Relaxed structures from a DFT study of O at the coincidence interface of Mo(110) with N-terminated wurtzite AlN(000-1)

They can include metastable forms and reference structures, such as a clean host or a free molecule. Learned potentials proposed many of the starting structures, and made any amorphous part.

A periodic cell (Al40Mo71N40O), relaxed in r2SCAN with the first 32 atoms held:
152
Lattice="-2.7286 7.7175 0 -10.9142 0 0 -1.0442 -0.6612 23.7837" pbc="T T T"
N -10.884 4.419 20.343
N -5.427 4.419 20.343
N -8.123 -0.19 20.369
N -2.667 -0.19 20.369
N -10.875 1.337 20.422
N -5.418 1.337 20.422
N -8.164 2.907 20.392
N -2.707 2.907 20.392
N -13.583 5.993 20.377
N -8.126 5.993 20.377
Al -9.059 1.349 21.027
Al -3.602 1.349 21.027
Al -11.819 2.879 21.017
Al -6.362 2.879 21.017
Al -9.093 4.477 21.002
Al -3.636 4.477 21.002
Al -11.752 5.965 21.004
Al -6.295 5.965 21.004
Al -11.789 -0.212 21.061
Al -6.333 -0.212 21.061
Mo -10.664 1.088 23.52
Mo -5.207 1.088 23.52
Mo -7.94 1.014 23.633
Mo -2.483 1.014 23.633
Mo -8.805 3.602 23.628
Mo -3.348 3.602 23.628
Mo -9.786 6.134 23.608
Mo -4.329 6.134 23.608
Mo -11.526 3.683 23.651
Mo -6.069 3.683 23.651
Mo -12.526 6.201 23.652
Mo -7.07 6.201 23.652
Mo -10.512 0.438 2.02
Mo -7.794 0.434 2
Mo -5.053 0.441 2.021
Mo -2.339 0.433 2
Mo -11.405 2.992 2.011
Mo -8.692 2.988 2.016
Mo -5.945 2.992 2.011
Mo -3.235 2.99 2.02
Mo -12.334 5.569 2.029
Mo -9.591 5.583 2.041
Mo -6.877 5.566 2.035
Mo -4.134 5.582 2.039
Mo -9.586 1.711 4.242
Mo -8.683 6.863 4.246
Mo -3.225 6.861 4.245
Mo -6.855 1.712 4.263
Mo -4.127 1.708 4.251
Mo -1.405 1.712 4.251
Mo -10.493 4.28 4.255
Mo -7.767 4.287 4.253
Mo -5.035 4.28 4.259
Mo -2.314 4.28 4.254
Mo -11.408 6.861 4.254
Mo -5.955 6.858 4.263
Mo -10.489 0.426 6.486
Mo -7.751 0.436 6.48
Mo -5.016 0.438 6.511
Mo -2.295 0.416 6.482
Mo -11.403 3.008 6.464
Mo -8.669 3.006 6.488
Mo -5.943 3.004 6.468
Mo -3.2 2.995 6.501
Mo -12.302 5.569 6.458
Mo -9.566 5.585 6.489
Mo -6.839 5.567 6.485
Mo -4.113 5.561 6.487
Mo -1.408 1.643 8.708
Mo -9.585 1.728 8.68
Mo -10.472 4.309 8.691
Mo -7.766 4.284 8.708
Mo -5.032 4.26 8.695
Mo -2.268 4.261 8.732
Mo -5.897 6.849 8.737
Mo -3.163 6.834 8.705
Mo -11.345 6.899 8.71
Mo -8.634 6.854 8.715
Mo -6.849 1.722 8.754
Mo -4.121 1.714 8.758
Mo -11.514 2.949 10.819
O -2.33 4.107 10.798
Mo -4.057 5.343 10.822
Mo -10.51 0.435 10.924
Mo -4.912 0.446 10.904
Mo -2.239 0.385 10.874
Mo -7.7 0.53 10.877
Mo -8.84 2.978 10.886
Mo -6.059 3.035 10.948
Mo -9.484 5.573 10.924
Mo -6.658 5.593 10.94
Mo -12.042 5.765 10.884
N -3.664 1.268 12.735
N -6.417 -0.203 12.79
N -0.927 -0.116 12.833
N -9.065 1.358 12.762
N -11.857 2.917 12.944
N -9.117 4.417 12.864
N -3.736 4.529 12.94
N -6.334 2.896 13.032
N -11.882 5.969 13.026
N -6.438 5.952 13.03
Al -2.792 2.928 13.339
Al -8.215 -0.211 13.499
Al -2.75 -0.218 13.51
Al -5.451 1.332 13.498
Al -10.933 1.412 13.492
Al -8.139 2.899 13.529
Al -10.938 4.43 13.503
Al -13.692 6.014 13.505
Al -8.221 5.971 13.514
Al -5.466 4.455 13.57
N -2.743 2.893 15.316
N -8.172 -0.168 15.386
N -2.713 -0.181 15.392
N -5.437 1.332 15.383
N -10.888 1.358 15.377
N -8.185 2.895 15.403
N -10.901 4.439 15.405
N -13.648 6.008 15.404
N -8.207 5.989 15.4
N -5.459 4.44 15.458
Al -6.373 -0.187 16.006
Al -0.907 -0.177 15.998
Al -9.102 1.358 16.01
Al -3.632 1.367 15.984
Al -11.85 2.896 15.955
Al -6.365 2.884 15.997
Al -9.109 4.44 16.006
Al -3.636 4.44 15.972
Al -11.832 5.991 15.97
Al -6.38 5.991 15.992
N -6.36 -0.186 17.888
N -0.902 -0.18 17.885
N -9.099 1.356 17.899
N -3.639 1.36 17.885
N -11.834 2.884 17.868
N -6.37 2.876 17.893
N -9.089 4.443 17.891
N -3.625 4.444 17.875
N -11.815 5.991 17.868
N -6.366 5.995 17.881
Al -8.162 -0.19 18.484
Al -2.704 -0.184 18.481
Al -5.438 1.345 18.505
Al -10.903 1.351 18.502
Al -8.175 2.9 18.496
Al -2.719 2.905 18.489
Al -10.907 4.434 18.457
Al -5.441 4.436 18.454
Al -13.618 5.991 18.476
Al -8.163 5.99 18.487
